1. hexagonal NaSc2TaC2 in P6_3/mmc, no. 194: DFT-r2SCAN net magnetic moment 0.10 μB/atom
2. rhombohedral K2Sc2GeS5 in R3m, no. 160: r2SCAN+rVV10 net magnetic moment 0.00 μB/atom
3. trigonal K2HfF6 in P-3m1, no. 164: DFT-HSE06 net magnetic moment 0.00 μB/atom
4. As2O5 in P212121: DFT-r2SCAN net magnetic moment 0.00 μB/atom
5. trigonal Sr6La2NiC in P-3m1, no. 164: DFT-r2SCAN net magnetic moment 0.00 μB/atom
6. CsTlY2Se4 in P2/m: r2SCAN+rVV10 net magnetic moment 0.00 μB/atom
7. tetragonal AgBI4 in P-42c, no. 112: r2SCAN+rVV10 net magnetic moment 0.00 μB/atom
8. monoclinic Y2CdO2Cl4 in P2_1/m, no. 11: DFT-r2SCAN net magnetic moment 0.00 μB/atom